Computed values

Formula; Symmetry; Case; Method; Remark; Result
Na10Ni7Al12O36; C2/m; -; hybrid DFT (HSE06); -; calculated VBM–CBM gap 3.2 eV
Co3In2P4; Pm; -; r2SCAN+rVV10; the magnetic order is undecided; "maximum magnetic moment on an individual atom 0.33 μ_B; saturation magnetisation μ_0M_s 0.03 T; spin polarization ratio at the Fermi energy (absolute value) 18 %; energy gain of the FM state over the most stable alternative spin configuration 0.0 meV per magnetic atom"
Cs3Sb2Br6Cl3; P-3m1; -; G₀W₀@r2SCAN, before the exciton; -; one-shot GW bandgap before subtracting the exciton binding energy 3.40 eV
BCTi2; C2/m; -; DFT (r2SCAN); -; "ρ 4.58 g/cm³; formation energy ΔE_cp relative to the most competing phases 30 meV/atom; cohesive energy E_c 6.73 eV/atom; density of states at the Fermi energy 0.24 per eV per atom"
Fe4PdRh; P3m1; -; DFT (r2SCAN); -; magnetization M 2.2 Bohr magnetons per atom
CaO4Ti2; Pnma; -; r2SCAN+U; -; E_f -3.3 eV/atom
Ac2Ge3O9; I23; -; DFT (r2SCAN); -; volume 13 Å3/atom
Fe2S4Sr; I422; (100) surface plane; DFT (r2SCAN); -; ionization energy 5.9 eV
Ba3Mn2O5Sc2Si2; I4/mmm; -; DFT (r2SCAN); -; bulk modulus B 79 GPa
GeKY; Pnma; -; hybrid DFT (HSE06); -; calculated VBM–CBM gap 1.5 eV
AuHgSr2; Fm-3m; -; r2SCAN+rVV10; -; volume 29 Å3/atom
CaNiO4Sc; P21/c; -; r2SCAN+U; -; calculated VBM–CBM gap 0.9 eV
InTaF3; P21/c; -; DFT (r2SCAN); -; magnetization M 0.0 Bohr magnetons per atom
CrHfO5; Pnma; -; r2SCAN+rVV10; -; "ρ 4.20 g/cm³; formation energy ΔE_cp relative to the most competing phases 42 meV/atom; cohesive energy E_c 6.11 eV/atom"
Sc3ZrO; Cm; -; DFT (r2SCAN); -; "maximum magnetic moment on an individual atom 0.52 μ_B; saturation magnetisation μ_0M_s 0.00 T; spin polarization ratio at the Fermi energy (absolute value) 0.00 %; energy gain of the FM state over the most stable alternative spin configuration -21 meV per magnetic atom"
Bi6Br6NiO12Sr5; Amm2; -; r2SCAN+rVV10; -; "maximum magnetic moment on an individual atom 1.59 μ_B; saturation magnetisation μ_0M_s 0.00 T; energy gain of the FM state over the most stable alternative spin configuration -18 meV per magnetic atom"